First-principles data

* *MoF₆ → *MoF₅ + *F on Mo(110) predosed with boron to 23.2 atoms nm⁻², 1.12 nm² cell: optB88-vdW//rev-vdW-DF2 (remark: the same calculation in rev-vdW-DF2 missed its lab check on clean surfaces' barriers; only an estimate, as no saddle converged; the clean surface's value is doubtful) TS energy shift, covered minus clean surface, gas-referenced 1.41 eV
* amorphous InGaZnO4 (cooled at 3 K/ps), O atom (bonded to 3 In at 1.99 to 2.15 Å), defect-free, quenched sample 8: r2SCAN with semicore states (remark: such values missed their lab check; a learned potential made the glass) ¹⁷O quadrupole coupling constant (C_Q) 4.75 MHz
* alpha-trisilicon tetranitride, bromine atom occupying a nitrogen lattice site (Br(N)), on the 6c site with 3 Si neighbours at a mean 1.73 Å: r2SCAN with HSE06 band edges (remark: such peaks were too low in GaN) emission maximum assuming radiative hole capture by a center of charge -1 2.62 eV
* (111) face of TiN with a complete NH adlayer in the bulk-continuation nitrogen sites, reaction N-H* + MoO2Cl2 → N-MoOCl2(OH)*, 0.93 nm² cell, gas at 10 Pa: transition-state theory on r2SCAN+rVV10 (remark: this method missed its lab check on sticking probabilities; crowded by its periodic images; the adsorbed molecule is an ion) Arrhenius activation energy E_a with the adsorbed state as initial state, T = 250 °C 0.64 eV, log₁₀ of the Arrhenius prefactor for the surface reaction starting from the adsorbed state, in s⁻¹, at 250 °C 12.0, decadic logarithm of the rate coefficient in s⁻¹ for reaction out of the adsorbed state at 250 °C 5.8, log10 of the site-normalized forward reaction rate in s⁻¹ at 250 °C, treating the reaction as irreversible 3.8
* ferroelectric orthorhombic hafnium(IV) oxide, native oxygen interstitial (Oᵢ), charge -1, spin 1/2, about C1 symmetry, nucleus: O with 1 O at 2.00 Å and 3 Hf at 2.06 to 2.32 Å, part of the defect, 2.0 Å from the atom with the most spin: hybrid DFT (HSE06) (remark: this charge is never the stable one; the electron may be partly the host's own) net p-electron spin within the atom's projector augmented-wave sphere 0.318 electrons
* Sm-doped polar orthorhombic ZrO₂ (Pca2₁) with Sm on 18.8% of cation sites and charge-compensating vacancies on 4.69% of O sites, stress-free, one quasi-random Zr26Sm6O61 cell: hybrid DFT (HSE06) (remark: not checked against measurements; the polar phase is strongly distorted; 4f levels left out) calculated band gap (counting any defect levels) 5.2 eV
* amorphous SiO2 with 4.1 OH per nm², C atom (in a molecule with no bond to the surface; bonded to 2 H, O and C; C-O 1.44 Å, C-C 1.51 Å) of intact adsorbed (3-aminopropyl)triethoxysilane, coverage 0.69 per nm²: r2SCAN on r2SCAN+rVV10 geometries (remark: one small patch, and a learned potential made the glass; the surface is metastable, as it has a lower form) Bader effective charge of carbon in the ground state 0.46 e, q_Bader(C) with the core hole (hole charge included) -0.57 e, number of electrons gained by the adsorbate on core-hole formation from Bader analysis, which overestimates the charge transfer 0.04
* clean Si₀.₅Ge₀.₅(001)-(2×1) surface, pseudomorphically strained to Si (−2.0% strain), reaction Si2H6(g) → Si2H5* + H* (dissociative adsorption) at the two atoms of one dimer (bare Ge and bare Ge), 2.36 nm² cell: r2SCAN+rVV10 (remark: this method missed its lab check on barriers; one random arrangement of the alloy) activation energy from the adsorbed state 0.50 eV, E_TS relative to separated reactants -0.14 eV, E_a,rev 1.75 eV, ΔE‡_overall, largest rise from any state to a subsequent one 0.50 eV
* single Cu adatom on one layer of pseudomorphic Rh on Ru(0001): transition-state theory on r2SCAN+rVV10 (remark: not checked against measurements; the added element's arrangement is assumed) single-path hopping rate in the most favourable direction at 25 °C 3.2e+10 s⁻¹, single-path hopping rate in the most favourable direction at 100 °C 7.2e+10 s⁻¹
* aqueous conversion of [Bi(C2H8NO)(OH)(H2O)5]³⁺ (distorted pentagonal bipyramidal, singlet, ligand bound by 1 alcohol OH, protonated at amine N and coordinated alcohol O) to [Bi(C2H7NO)(H2O)6]³⁺ (dodecahedral, singlet, ligand bound by 1 alcohol OH and 1 amine N, protonated at coordinated alcohol O), balanced by liquid water; ligand, in any protonation state: ethanolamine: r2SCAN-D4/SMD//B3LYP-D4 with no outer waters (remark: not checked against measurements) standard Gibbs free energy change at 25 °C -2.3 kJ/mol
* aqueous cleavage of the Si-H bond of Si(OSiH3)3-H (a cluster model of silicon's native oxide) by HF with HCl, 3 further explicit waters, etchant at 1 mol/L, its parts already together, an alternative to the lowest path found, direct path with no adduct: PBE0-D3(BJ)/SMD//B3LYP-D4 (remark: this method missed its lab check) Gibbs free energy of activation ΔG‡ at 25 °C for the greatest climb from the reactants or any previously reached minimum 105.8 kJ/mol
* H-terminated Si(110) (one H per top-layer Si atom), reaction Si-H* + BCl3 → Si-BCl2* + HCl, 1.25 nm² cell: HSE06-D3(BJ)//r2SCAN+rVV10 (remark: not checked against measurements) ΔE, separated reactants → adsorbed products 0.51 eV, reaction energy including product desorption, relative to the separated reactants 0.69 eV, ΔE_des (gaseous product) 0.19 eV
* aqueous reaction Si(NH₂)₂F-NH₂ + HF + H₃O⁺ (Si–N cleavage, silicon nitride cluster model), 3 further explicit waters, etchant at 1 mol/L, its parts already together, associative path: PBE0-D3(BJ)/SMD//B3LYP-D4 (remark: this method missed its lab check; the change with temperature is unreliable; a lower path may exist; ωB97M-V's Si-N barriers are far below those from measured etch rates) log10(k_Eyring/s⁻¹) per bond at 80 °C with 1 mol/L pre-associated etchant 4.6
* CH₂CH* dissociation to C₂H₂* + H* on Ni-terminated δ-Ni₂Si(100) (cell axes ordered b < a < c): optB88-vdW//rev-vdW-DF2 (remark: the same calculation in rev-vdW-DF2 missed its lab check) intrinsic activation energy of the surface step, from the adsorbed reactant 1.14 eV
* amorphous Al₂O₃ on an amorphous SiO₂ substrate, Al atom (bonded to 1 H at 1.62 Å and 4 O at 1.74 to 1.94 Å; bonded to the added H; 1.2 Å into the amorphous Al2O3 from the interface) at interstitial H (charge -1; 0.5 Å into the amorphous Al2O3 from the interface) in a stack: PBEsol ΔSCF on HSE06 geometries (remark: atoms' shifts narrowly missed their lab check; one small model of the interface; includes a wider rearrangement of the stack; the frozen core made Al's shifts 12% off in test molecules) core-level shift (CLS) of Al 2p from its mean binding energy inside the pristine (defect-free) amorphous Al₂O₃ -0.72 eV, ΔE_init(Al 2p) relative to the mean binding energy inside defect-free a-Al₂O₃ -0.57 eV, Al 2p final-state shift, referenced to the mean peak position in the interior of the pristine amorphous Al₂O₃ -0.15 eV
* oxidation of Si(OH)₃–GeH₃ (SiGe model cluster) at the Si–Ge bond by CH3COOOH(aq), 3 further explicit waters, etchant at 1 mol/L, multistep oxidation: r2SCAN-D4/SMD//B3LYP-D4 (remark: this method missed its lab check; the change with temperature is unreliable; ωB97M-V's barriers for Ge and SiGe are far above those from measured etch rates) lg(k/s⁻¹) per bond from Eyring theory at 80 °C and c(etchant) = 1 mol/L 0.7